| compound | symmetry | system | theory | remark | result |
|---|---|---|---|---|---|
| Hf4SiP(101) surface | P4/mcc | 10.1 Å slab | BLYP | doubtful: it includes the strain energy of another functional's geometry | surface energy 1.59 J/m2 |
| La2YRhPd2Sn3(010) surface | Amm2 | 13.1 Å slab | r2SCAN | - | work function 2.63 eV |
| BaPtSn3 | I4mm | Ga substituting for Sn (8-fold site), 1 in 15 | r2SCAN | - | lattice constant a 4.903 Å; lattice constant c 11.15 Å; mean distance from the doped site to its 2 nearest neighbours 2.562 Å; change in volume per atom -1.211 % |
| MgYAu4Zn2 | R-3m | - | r2SCAN | - | lattice constant a 4.483 Å; lattice constant c 25.27 Å; density 11.69 g/cm³; mean distance to the nearest neighbour 2.747 Å; shortest distance between two atoms 2.693 Å |
| ordered BaS0.2Se0.8 | Immm | - | HISS | - | calculated smallest direct gap 3.220 eV; hole mass (harmonic mean over directions) 0.525 m_e |
| Ca2Ir4ZnGe3 | C222 | Sb incorporated on the Ge sublattice (5-fold site), 1 out of 9 | BEEF-vdW | - | density of states within about 0.4 eV of the Fermi level 0.396 states/eV per atom |
| Ag2SnSTe2 | Cm | - | HSE06 | doubtful: the k-points may have missed a band edge, or a crossing of bands | calculated widest gap near the Fermi level 0.562 eV; calculated gap between filled and empty levels 0.562 eV |
| KLiS(11-20) surface | P63/mmc | 10.4 Å slab | PBEsol | - | surface energy 0.53 J/m2 |